First-principles data

r2SCAN predicts that ordered Hf$_{1.25}$Zr$_{0.75}$N (Cm, #8) has an average distance between Hf and its 3 nearest neighbours of 2.249 Å and an average distance between Zr and its 3 nearest neighbours of 2.296 Å.